{"formula": "BaO", "sg": "P63/mmc", "case": "(10-10) surface, 15.6 Å film", "xc": "vdW-DF2", "remark": "doubtful: it includes the strain energy of another functional's geometry", "surface energy [J/m²]": 0.50}
{"formula": "Bi2SSeI2", "case": "Cl at the I position (site 2 of 2) in a sheet, 1 of 12 replaced", "xc": "HSE06", "remark": "doubtful", "ionization potential [eV]": 6.62}
{"formula": "Be2HgZnTe4", "sg": "P3m1", "case": "As substituting for Te (next to 1 Be and 3 Zn), 1 in 16", "xc": "HSE06", "theoretical widest gap near the Fermi level [eV]": 1.474, "theoretical gap between filled and empty levels [eV]": 0.000}
{"formula": "CrPdAs", "sg": "P-62m, #189", "case": "(10-10) surface plane, film thickness 16.8 Å", "xc": "PBEsol", "work function [eV]": 4.59}
{"formula": "Hg5S2Te3", "sg": "I-4m2, #119", "case": "(100) surface plane, film thickness 4.4 Å", "xc": "r2SCAN", "mean distance to the nearest neighbour [Å]": 2.602, "distance between the film's outermost nuclei [Å]": 4.061, "shortest distance between two atoms [Å]": 2.467}
{"formula": "BiSb3S3Te3", "case": "Sn at the Bi position in a sheet, 1 of 4 replaced", "xc": "HSE06", "electron affinity [eV]": 5.01}
{"formula": "La3Ni7Cu2", "sg": "C2/m", "case": "(100) surface, 8.2 Å film", "xc": "HSE06", "theoretical band gap [eV]": 0.00}
{"formula": "SnHfNb2S8", "sg": "P2/m, #10", "case": "neutral Sn-on-S antisite (next to 1 Nb and 2 Sn), relative to the pure elements, supercell of 24 atoms", "xc": "r²SCAN+D3(BJ)", "defect formation energy [eV]": 1.66}
{"formula": "FeRh3Al2", "sg": "P4/mmm, #123", "case": "(101) surface plane, film thickness 5.6 Å", "xc": "r2SCAN", "surface energy [J/m²]": 2.51}
{"formula": "Ba2SnBi2", "sg": "P4/mbm, #127", "case": "(100) surface plane, film thickness 8.4 Å", "xc": "LDA", "remark": "doubtful", "density of states within about 0.2 eV of the Fermi level [states/eV per atom]": 0.742}
{"formula": "CoAl2", "sg": "P4/mmm, #123", "xc": "PBEsol", "density of states within about 0.4 eV of the Fermi level [states/eV per atom]": 0.450}
{"formula": "Sb4Se3", "sg": "C2/m, #12", "case": "P at the Se position (site 3 of 3), 1 of 18 replaced", "xc": "vdW-DF2", "density of states within about 0.4 eV of the Fermi level [states/eV per atom]": 0.144}
{"formula": "W5Ag", "sg": "Cmmm, #65", "case": "(010) surface plane, film thickness 13.9 Å", "xc": "WC", "density of states within about 0.2 eV of the Fermi level [states/eV per atom]": 0.975}
{"formula": "Ag2HgSiOTeSe2", "sg": "Cm, #8", "xc": "BEEF-vdW", "remark": "doubtful: the gap is so narrow that the bands may be inverted", "hole mass (harmonic mean over directions) [m_e]": 0.669}
{"formula": "Ga2Al2As3Sb", "sg": "P3m1, #156", "case": "neutral As-site vacancy (next to 1 Al and 3 Ga), 32-atom host supercell", "xc": "vdW-DF-cx", "theoretical gap between filled and empty levels [eV]": 0.000}
{"formula": "Hf4IrAu", "sg": "P4/mmm", "xc": "r²SCAN+D3(BJ)", "density of states within about 0.2 eV of the Fermi level [states/eV per atom]": 0.492}